Compound, Symmetry, System, Method, Remark, Result
Pb₃SnSe₃Te (110) surface, P4mm, 15.7 Å thin film, DFT (PBEsol), -, VBM depth below vacuum 4.09 eV
pyrite-type palladium dinitride, -, "substitutional vanadium impurity at the palladium site, on 1 of 16 sublattice sites", r2SCAN+D3(BJ), doubtful, ΔE_sub -1.50 eV
hafnium vanadium carbide (Hf₄VC₅), -, "(001) surface slab, ~11 Å thick ({100} of the parent cubic lattice), outermost C replaced by B", mBEEF, doubtful, DOS within ~0.2 eV of EF 0.354 states/eV per atom
La₄AsPTe₂, Pmm2, -, DFT (r2SCAN), -, average distance d_avg from P to the 6 nearest atoms 3.037 Å